Computed values

G0W0 from r2SCAN (with r2SCAN's spin-orbit coupling added) predicts that ordered Cd₀.₂Zn₀.₈S (P3m1) has a theoretical lowest direct G₀W₀ quasiparticle gap including SOC of 2.83 eV and a theoretical energy of the minimum direct gap above E_g in G₀W₀ with SO coupling of 0.00 eV. r2SCAN predicts that Ge₃Nb₃O₁₄ (P1̄) has an E_form of -2.2 eV per atom. Experimentally, K2Si4O9 (phase not stated) has a density of 2.335 g/cm³. r2SCAN predicts that potassium tetrasilicate (P1̄) has a D_calc of 2.12 g/cm^3, an E_compound − E_competing phases of 21 meV atom⁻¹ and a cohesive energy of the solid of 5.88 eV per atom. r2SCAN gives RhSn₄ (P3₁21) a D_calc of 8.23 g/cm^3, an E_compound − E_competing phases of 25 meV atom⁻¹, a cohesive energy of the solid of 3.92 eV per atom and a D(E_F) of 0.35 per eV per atom. HSE06 predicts that CaLa₂₃V₇BO₄₈ (Pm) has a volume per atom of 16 Å^3/atom. r2SCAN, against HSE06's band edges gives Cu at an interstitial site in stishovite (silica) (P4₂/mnm) a donor ionization energy of 1.53 eV, an acceptor ionisation energy (E_A − E_V) of 6.61 eV and a deepest defect transition level, from the nearer of the VBM and CBM of 2.41 eV. r2SCAN+rVV10 gives Ba₃SbTe (P3m1) a D_calc of 4.36 g/cm^3, an E_compound − E_competing phases of 157 meV atom⁻¹ and a cohesive energy of the solid of 3.77 eV per atom. r2SCAN predicts that Pd3Al4 (R3) (no spin) has a D_calc of 6.05 g/cm^3, a cohesive energy of the solid of 4.49 eV per atom and a D(E_F) of 0.283 per eV per atom. r2SCAN predicts that Cu₂GaS₃ (Cc) has an E_form of -0.6 eV per atom. derived from HSE06, and from the study of doping limits (r2SCAN+rVV10, against HSE06's band edges) predicts that CdGaPS (R3m) has an energy difference between the n-type and p-type doping limits of 1.78 eV. r2SCAN+U predicts that Ra₃Mo₂O₉ (R3̄m) has a net magnetic moment μ of 0.0 Bohr magnetons per atom. r2SCAN predicts that the (312) ordered BeGe₀.₄Si₀.₆N₂ surface (I4̄) (remark: may be polar) has a surface energy σ of 3.6 J/m2. HSE06 with spin-orbit coupling predicts that Rb2PdS (Cmcm) has a theoretical band gap of 1.2 eV. r2SCAN gives a neutral N vacancy defect in HfTi₂Sn₃B₂O₉N₂ (P312) (N-rich growth conditions) a formation enthalpy of 8.4 eV. r2SCAN predicts that the (100) Hf₂O(AsO₄)₂ surface (Cmce) has a surface energy σ of 0.6 J/m2. r2SCAN+rVV10 predicts that Po₄O₄(SeO₃)(TeO₃)₃ (P1) has a volume per atom of 15 Å^3/atom.